Simulation summary

When Mn at the Hf position (Mn_Hf) in ordered Hf0.5Zr0.5O2 (Pc, No. 7) (ordered alloy, lowest-energy configuration for each charge state) is calculated with HSE06 hybrid DFT (remark: the supercell may bias an open shell's anisotropy; not checked against measurements), the lowest eigenvalue of the elastic dipole tensor in charge state 0 (positive for lattice expansion) is -11.0 eV, the intermediate principal elastic dipole component, charge 0 (sign convention: positive = expansive) is -5.2 eV and the largest principal value of the elastic dipole tensor in charge state 0 (positive for lattice expansion) is 3.0 eV.

We ran DD-r2SCAN on H in an interstitial position neighboring F in an interstitial position (H_i–F_i) in diamond-cubic Ge (lowest-energy structure taken separately for each charge) and found that its lowest eigenvalue of the elastic dipole tensor in charge state 0 (positive for lattice expansion) is 7.7 eV, its intermediate principal elastic dipole component, charge 0 (sign convention: positive = expansive) is 7.7 eV and its largest principal value of the elastic dipole tensor in charge state 0 (positive for lattice expansion) is 11.6 eV.

We ran HSE06 hybrid DFT on N on the Al site (N_Al) in w-AlN (lowest-energy structure taken separately for each charge) (remark: not checked against measurements) and found that its lowest eigenvalue of the elastic dipole tensor in charge state 0 (positive for lattice expansion) is -13.8 eV, its intermediate principal elastic dipole component, charge 0 (sign convention: positive = expansive) is -13.7 eV and its largest principal value of the elastic dipole tensor in charge state 0 (positive for lattice expansion) is 4.0 eV.

We ran r2SCAN meta-GGA on substitutional vanadium in C (Fd-3m, No. 227) (lowest-energy structure taken separately for each charge) and found that its lowest eigenvalue of the elastic dipole tensor in charge state 0 (positive for lattice expansion) is 28.7 eV, its intermediate principal elastic dipole component, charge 0 (sign convention: positive = expansive) is 28.7 eV and its largest principal value of the elastic dipole tensor in charge state 0 (positive for lattice expansion) is 35.7 eV.

When Cr at the Hf position (Cr_Hf) in monoclinic HfO2 (lowest-energy structure taken separately for each charge) is calculated with r2SCAN meta-GGA (remark: the supercell may bias an open shell's anisotropy; not checked against measurements), the lowest eigenvalue of the elastic dipole tensor in charge state -1, with the Fermi level at the VBM (positive for lattice expansion) is -10.0 eV, the intermediate principal double-force moment of the defect (elastic dipole, positive = expansive), charge -1, Fermi level at the top of the valence band is -2.2 eV and the P1 in the -1 charge state for EF = Ev (elastic dipole principal values ordered P1 ≥ P2 ≥ P3, positive for dilatation of the crystal) is 1.7 eV.

When Al at the C position (Al_C) in 4H-SiC (P63mc, No. 186) (lowest-energy structure taken separately for each charge) is calculated with HSE06 hybrid DFT (remark: the same atoms are lower as another defect; not checked against measurements), the lowest eigenvalue of the elastic dipole tensor in charge state -1, with the Fermi level at the VBM (positive for lattice expansion) is 26.7 eV, the intermediate principal double-force moment of the defect (elastic dipole, positive = expansive), charge -1, Fermi level at the top of the valence band is 26.7 eV and the P1 in the -1 charge state for EF = Ev (elastic dipole principal values ordered P1 ≥ P2 ≥ P3, positive for dilatation of the crystal) is 32.5 eV.

We ran DD-r2SCAN on N at the O position neighboring Li at the Ga position (N_O–Li_Ga) in monoclinic Ga2O3 (lowest-energy structure taken separately for each charge) (remark: the supercell may bias an open shell's anisotropy; not checked against measurements) and found that its lowest eigenvalue of the elastic dipole tensor in charge state +2, with the Fermi level at the VBM (positive for lattice expansion) is -1.0 eV, its intermediate principal double-force moment of the defect (elastic dipole, positive = expansive), charge +2, Fermi level at the top of the valence band is 1.7 eV and its P1 in the +2 charge state for EF = Ev (elastic dipole principal values ordered P1 ≥ P2 ≥ P3, positive for dilatation of the crystal) is 11.5 eV.

We ran r2SCAN meta-GGA on F on O's site next to N on O's site in alpha-Al2O3 (R-3c) (in its lowest form at each charge) (remark: the pair may not be bound; not checked against measurements) and found that its lowest eigenvalue of the elastic dipole tensor in charge state +2, with the Fermi level at the VBM (positive for lattice expansion) is 3.6 eV, its intermediate principal double-force moment of the defect (elastic dipole, positive = expansive), charge +2, Fermi level at the top of the valence band is 5.4 eV and its P1 in the +2 charge state for EF = Ev (elastic dipole principal values ordered P1 ≥ P2 ≥ P3, positive for dilatation of the crystal) is 20.8 eV.

We ran HSE06 hybrid DFT on F in an interstitial position (F_i) in rutile GeO2 (P42/mnm, No. 136) (lowest-energy state along the hop path) (remark: a rival form or path lies close; not checked against measurements) and found that its lowest eigenvalue of the elastic dipole tensor in charge state +1, with the Fermi level at the VBM (positive for lattice expansion) is 11.6 eV, its intermediate principal double-force moment of the defect (elastic dipole, positive = expansive), charge +1, Fermi level at the top of the valence band is 16.1 eV and its P1 in the +1 charge state for EF = Ev (elastic dipole principal values ordered P1 ≥ P2 ≥ P3, positive for dilatation of the crystal) is 25.4 eV.

We ran HSE06 hybrid DFT on Hf on Si's site in beta-Si3N4 (P63/m) (in its lowest form at each charge) (remark: not checked against measurements) and found that its lowest eigenvalue of the elastic dipole tensor in charge state 0 (positive for lattice expansion) is 13.9 eV, its intermediate principal elastic dipole component, charge 0 (sign convention: positive = expansive) is 21.1 eV and its largest principal value of the elastic dipole tensor in charge state 0 (positive for lattice expansion) is 24.2 eV.

When F in an interstitial position neighboring Ge at the Ga position (F_i–Ge_Ga) in wurtzite GaN (P63mc, No. 186) (lowest-energy structure taken separately for each charge) is calculated with r2SCAN meta-GGA (remark: the pair may not be bound; not checked against measurements), the lowest eigenvalue of the elastic dipole tensor in charge state +2, with the Fermi level at the VBM (positive for lattice expansion) is 11.3 eV, the intermediate principal double-force moment of the defect (elastic dipole, positive = expansive), charge +2, Fermi level at the top of the valence band is 13.9 eV and the P1 in the +2 charge state for EF = Ev (elastic dipole principal values ordered P1 ≥ P2 ≥ P3, positive for dilatation of the crystal) is 19.9 eV.

When N in an interstitial position neighboring C in an interstitial position (N_i–C_i) in c-Si (lowest-energy structure taken separately for each charge) is calculated with r2SCAN meta-GGA, the lowest eigenvalue of the elastic dipole tensor in charge state 0 (positive for lattice expansion) is -0.5 eV, the intermediate principal elastic dipole component, charge 0 (sign convention: positive = expansive) is 6.2 eV and the largest principal value of the elastic dipole tensor in charge state 0 (positive for lattice expansion) is 24.6 eV.

When Mn on Ti's site in anatase TiO2 (I41/amd) (in its lowest form at each charge) is calculated with DD-r2SCAN (remark: the supercell may bias an open shell's anisotropy; not checked against measurements), the lowest eigenvalue of the elastic dipole tensor in charge state 0 (positive for lattice expansion) is -5.4 eV, the intermediate principal elastic dipole component, charge 0 (sign convention: positive = expansive) is -4.5 eV and the largest principal value of the elastic dipole tensor in charge state 0 (positive for lattice expansion) is -4.5 eV.

When Cu at the Ni position (Cu_Ni) in orthorhombic NiSi (Pnma, No. 62) is calculated with RPBE (remark: not checked against measurements), the lowest eigenvalue of the elastic dipole tensor (positive for lattice expansion) is 1.5 eV, the second-largest principal component of the elastic dipole tensor (positive if the defect expands the lattice) is 3.1 eV and the largest principal value of the elastic dipole tensor (positive for lattice expansion) is 3.5 eV.

When N at the O position (N_O) in hafnon (HfSiO4) (lowest-energy structure taken separately for each charge) is calculated with HSE06 hybrid DFT (remark: the supercell may bias an open shell's anisotropy; not checked against measurements), the lowest eigenvalue of the elastic dipole tensor in charge state 0 (positive for lattice expansion) is 1.2 eV, the intermediate principal elastic dipole component, charge 0 (sign convention: positive = expansive) is 3.4 eV and the largest principal value of the elastic dipole tensor in charge state 0 (positive for lattice expansion) is 6.8 eV.

When Ru at the Zr position (Ru_Zr) in monoclinic ZrO2 (lowest-energy structure taken separately for each charge) is calculated with HSE06 hybrid DFT (remark: the supercell may bias an open shell's anisotropy; not checked against measurements), the lowest eigenvalue of the elastic dipole tensor in charge state 0 (positive for lattice expansion) is -10.5 eV, the intermediate principal elastic dipole component, charge 0 (sign convention: positive = expansive) is -3.0 eV and the largest principal value of the elastic dipole tensor in charge state 0 (positive for lattice expansion) is 1.3 eV.

When H in an interstitial position neighboring As on the B site (H_i–As_B) in c-BAs (lowest-energy structure taken separately for each charge) is calculated with r2SCAN meta-GGA (remark: not checked against measurements), the lowest eigenvalue of the elastic dipole tensor in charge state 0 (positive for lattice expansion) is 15.2 eV, the intermediate principal elastic dipole component, charge 0 (sign convention: positive = expansive) is 19.4 eV and the largest principal value of the elastic dipole tensor in charge state 0 (positive for lattice expansion) is 19.4 eV.

We ran DFT (PBEsol) on a missing Ti atom neighboring Re at the Ti position (v_Ti–Re_Ti) in delta-TiN (lowest-energy state along the hop path) (remark: a rival form or path lies close; not checked against measurements) and found that its lowest eigenvalue of the elastic dipole tensor (positive for lattice expansion) is -5.0 eV, its second-largest principal component of the elastic dipole tensor (positive if the defect expands the lattice) is -5.0 eV and its largest principal value of the elastic dipole tensor (positive for lattice expansion) is -3.6 eV.

When F on O's site next to N on O's site in InGaZnO4 (P2/m) (with its cations ordered, in its lowest form at each charge) is calculated with DD-r2SCAN (remark: not checked against measurements), the lowest eigenvalue of the elastic dipole tensor in charge state 0 (positive for lattice expansion) is 2.1 eV, the intermediate principal elastic dipole component, charge 0 (sign convention: positive = expansive) is 3.2 eV and the largest principal value of the elastic dipole tensor in charge state 0 (positive for lattice expansion) is 5.6 eV.

We ran r2SCAN meta-GGA on Hf on Zn's site in wurtzite ZnO (P63mc) (in its lowest form at each charge) (remark: not checked against measurements) and found that its lowest eigenvalue of the elastic dipole tensor in charge state +2, with the Fermi level at the VBM (positive for lattice expansion) is 8.8 eV, its intermediate principal double-force moment of the defect (elastic dipole, positive = expansive), charge +2, Fermi level at the top of the valence band is 13.7 eV and its P1 in the +2 charge state for EF = Ev (elastic dipole principal values ordered P1 ≥ P2 ≥ P3, positive for dilatation of the crystal) is 13.7 eV.

We ran r2SCAN meta-GGA on interstitial He in Rh (Fm-3m) (in the lowest form on its migration path) (remark: the same calculation in PBEsol missed its lab check) and found that its lowest eigenvalue of the elastic dipole tensor (positive for lattice expansion) is 10.3 eV, its second-largest principal component of the elastic dipole tensor (positive if the defect expands the lattice) is 14.5 eV and its largest principal value of the elastic dipole tensor (positive for lattice expansion) is 14.5 eV.